Computed values

CoGaGe (P4/nmm, No. 129) by PBEsol → average volume per atom 14.0 Å^3/atom
ordered W0.5Mo0.5NbAs2 (Pmm2, No. 25) by PET-OMAD-S (machine-learned potential) → ΔHf -0.43 eV atom⁻¹
HfFeCo4 (F-43m, No. 216) by HSE06 (remark: doubtful: it includes the strain energy of another functional's geometry) → ΔHf -0.15 eV atom⁻¹
NbSn2S2Se4 (P3m1, No. 156), +2.4% equibiaxial strain in (0001) by r²SCAN+D3(BJ) → out-of-plane strain ε⊥ for the (0001) orientation -4.127 %
Pd4GeSi (P4/mmm) by MS-B86bl → calculated band gap 0.00 eV
ordered NiZr0.5Ti0.5 (C2/m, No. 12) by v2-sregTM → electronic density of states near the Fermi level (within about 0.2 eV) 0.632 states/eV per atom
KBa2PtO6 (P4/mmm, No. 123) by r2SCAN → ρ 6.481 g/cm^3, average nearest-neighbor distance 2.217 Å, cell length a 4.245 Å, c-axis length 8.601 Å, mean bond length between the K site and its 4 nearest neighbours 2.122 Å
ordered InTe0.5Se0.25S0.25 (R3m, No. 160), +0.75% equibiaxial strain in (0001) by r²SCAN+D4 → average volume per atom 32.3 Å^3/atom
CoPt2Cu (P4/mmm, No. 123) by PBEsol → magnetic moment 0.63 μ_B/atom
CrV2WN4 (P-6m2, No. 187), -3% uniaxial deformation along [0001] by PBEsol+DMFT → largest long-lived d-shell local moment in the paramagnetic state 0.475 μ_B, maximum instantaneous local moment of a d shell 1.946 μ_B, mass enhancement m*/m 1.322
wolframite indium orthotantalate, -0.5% equibiaxial strain in (001) by PBEsol → me* 1.03 m_e
C22H15I2O6P (P1, No. 1) by rVV10 (remark: doubtful) → hole effective mass (harmonic mean over directions) 2.164 m_e
Tl2Te (P-3m1), +4.5% biaxial strain in the (0001) plane by PBEsol (remark: doubtful: it relaxed to a cell whose proportions differ from the given one's by over 8%) → average in-plane stress (σxx + σyy)/2 (tensile > 0) 1.445 GPa
Zr2TiCo2Si3 (Cmc21), +2% biaxial strain in the (001) plane by r²SCAN+SOC → electronic density of states near the Fermi level (within about 0.4 eV) 0.749 states/eV per atom
MnPt5Sb (P4/mmm, No. 123) by r2SCAN → elastic constant C13 159.8 GPa, elastic constant C33 268.4 GPa, elastic constant C44 81.60 GPa, largest atomic spin magnetic moment 4.240 μ_B, μ_orb of the most magnetic element 0.032 μ_B, ν_VRH 0.335
Pu3Si2 (P4/mbm, No. 127) by PBEsol (remark: without LO-TO splitting) → highest optical phonon frequency at Γ 395 1/cm
Nb3Cr3C2N4 (P3m1, No. 156) by HSE12s → magnetic moment 0.62 μ_B/atom
BaSr3S4 (P4/mmm) by AM05 → hole effective mass (harmonic mean over directions) 0.514 m_e, Voigt–Reuss–Hill shear modulus 31.39 GPa, polycrystalline Young's modulus (Hill) 77.89 GPa, elastic constant C11 89.47 GPa, elastic constant C12 43.45 GPa
Sc6ZnTe2 (P-62m, No. 189) by OFR2 → calculated band gap 0.00 eV
lanthanum stannate (Fd-3m, No. 227), -1.5% uniaxial deformation along [110] by HSEsol → calculated lowest direct band-gap energy E_dir 4.405 eV [expt.: unstrained La2Sn2O7 (cubic, Fd-3m): optical gap 3.93 eV (hydrothermal powder, 13 nm crystallites, from absorption edge, UV-vis diffuse reflectance)]
Pb4H8N2S2 (C2/c) by GW (G0W0@r²SCAN) → calculated lowest direct band-gap energy E_dir 2.866 eV
sodium hydroselenide (P4mm, No. 99) by rev-vdW-DF2 → highest zone-center phonon frequency of the computed cell 2274 1/cm, 50th-percentile optical transition energy 6.261 eV, energy per atom referenced to the P4/nmm structure 51.72 meV/atom
ordered Hf0.2Ti0.8W (P4/mmm, No. 123) by PBEsol → K0 198 GPa
Sc6Ru4FeCo (P4/mmm, No. 123), +3% uniaxial deformation along [100] by PBEsol → average volume per atom 15.8 Å^3/atom
C7H7NO2S4 (P21/c, No. 14) by PBEsol+D3(BJ) (remark: doubtful: it includes the strain energy of another functional's geometry) → ΔHf -0.23 eV atom⁻¹
Hf3PtS6Se2 (C2/m, No. 12) by rev-vdW-DF2 → calculated band gap 0.54 eV
Mg5SnS4Te2 (P3m1) by CAM-B3LYP → calculated band gap 4.11 eV
dialuminum monoxide (I41/amd, No. 141) by OFR2 → average volume per atom 12.4 Å^3/atom
TiZnSn (P63/mmc), on the lattice of TiZnAl by HSE06 → calculated band gap 0.00 eV
Sc2CdS4 (Fd-3m) by PBEsol → average volume per atom 21.7 Å^3/atom
V9W4 (R-3m, No. 166) by HSE06 → calculated band gap 0.00 eV
C16H11BrO (P21/c), at 0.5 GPa by rVV10 → hole effective mass (harmonic mean over directions) 3.806 m_e